Compound & Symmetry & Functional & Shear modulus (Hill average) [GPa] & Young's modulus (Hill average) [GPa] & Poisson's ratio (Hill average) & Longitudinal speed of sound in a polycrystal [km/s] & Transverse speed of sound in a polycrystal [km/s] & Elastic Debye temperature [K] \\
\hline
Co$_{2}$Fe$_{5}$Mn & Cmm2 & MACE-MPA-0 (machine-learned potential) & 68.21 & 180.3 & 0.322 & 5.650 & 2.898 & 427.5 \\